Computed values

At the rVV10 level, an atomically thin sheet of ZrSnSe$_{4}$ (#10) (2L) shows a N(E) within ~0.2 eV of E$_{F}$ of 0.226 states/eV per atom. At the DFT-LDA level, the (110) surface plane of molybdenum (20.1 Å thick film) shows a N(E) within ~0.2 eV of E$_{F}$ of 0.775 states/eV per atom. According to GGA-PBE, the (010) surface of RhCoAs (Pnma) (7.6 Å film) has a N(E) within ~0.2 eV of E$_{F}$ of 1.037 states/eV per atom, a spin polarization around the Fermi energy of -37.14 % and a largest on-site spin moment of 0.898 μ_B. At the DFT-LDA level, the (010) surface plane of LiMg$_{2}$Sn (#8) (6.5 Å thick film) shows a N(E) within ~0.2 eV of E$_{F}$ of 0.524 states/eV per atom. At the GGA-PBEsol level, the (0001) surface plane of alpha-zirconium (#194) (10.3 Å thick film) shows a N(E) within ~0.2 eV of E$_{F}$ of 1.540 states/eV per atom. According to GGA-PBEsol, HfTi2N3 (P-3m1) has a N(E) within ~0.2 eV of E$_{F}$ of 0.346 states/eV per atom, a VRH shear modulus G of 185.2 GPa, a Young's modulus E in the Hill approximation of 457.1 GPa, a c$_{11}$ of 517.7 GPa, a c$_{12}$ of 142.4 GPa and a c$_{13}$ of 191.8 GPa. According to GGA-PBE, PdSn$_{4}$ (#68) (remark: doubtful) has a N(E) within ~0.2 eV of E$_{F}$ of 0.334 states/eV per atom. At the GGA-PBE level, the (101) surface plane of TiMo$_{5}$ (#123) (9.0 Å thick film) shows a N(E) within ~0.2 eV of E$_{F}$ of 0.942 states/eV per atom. At the GGA-PBEsol level, the (010) surface plane of IrIn$_{2}$ (#70) (10.0 Å thick film) shows a N(E) within ~0.2 eV of E$_{F}$ of 0.590 states/eV per atom. According to vdW-DF-cx, the (001) surface plane of HfZr$_{2}$N$_{3}$ (#71) (14.4 Å thick film) has a N(E) within ~0.2 eV of E$_{F}$ of 0.353 states/eV per atom. According to GGA-PBE, a (001) film of Nb (about 10 Å thick, with Ag for the outermost Nb) has a N(E) within ~0.2 eV of E$_{F}$ of 1.029 states/eV per atom. According to GGA-PBE, the (110) surface plane of L10 NiPt (11.5 Å thick film) has a N(E) within ~0.2 eV of E$_{F}$ of 1.495 states/eV per atom, a spin polarization around the Fermi energy of -57.07 % and a largest on-site spin moment of 0.847 μ_B.